Formula; Case; Method; Remark; Result
*CH2CHCHC → *CHCHCHC + *H over Ru(0001); -; rev-vdW-DF2; not checked against measurements; ΔrE for separately adsorbed species -0.47 eV
InGaZnO4 (R3m) with Sn on 11.1% of the In sites (1.4×10²¹ cm⁻³); crystal with Ga and Zn in separate layers, periodic array of neutral dopants, at the undoped r2SCAN lattice, no spin-orbit coupling; TASK on r²SCAN geometries; the same calculation in HSE06 missed its lab check; calculated doping-induced change in the separation of the host-like conduction and valence band edges -0.193 eV
the gas-phase dissociation Mo(C4H6)(CO) → Mo(CO) + 1,3-C4H6; ligand: butadiene; CCSD(T)//ωB97X-D3(BJ); "not checked against measurements; some of this molecule's thresholds have a large triples correction"; bond dissociation energy at 0 K 3.04 eV
free-standing (011) slab of polar orthorhombic (Pca21) HfO2 with 6 cation layers; polarized along c, with F⁻ adsorbates on the positive surface and fluorine substituted for oxygen on the negative, each at a coverage of 1 per 37 Å²; r²SCAN+rVV10; not checked against measurements; "mean bond length of F bound to 1 cation (at the polarization's positive face) 1.90 Å; mean Bader charge of F bound to 1 cation (at the polarization's positive face) -0.69 e; average bond length d_avg of O coordinated to 2 metal atoms at the surface with positive polarization charge 1.97 Å; average Bader charge of 2-fold coordinated O on the positive polar surface -1.25 e; average bond length d_avg of O coordinated to 3 metal atoms at the surface with positive polarization charge 2.09 Å; average Bader charge of 3-fold coordinated O on the positive polar surface -1.29 e"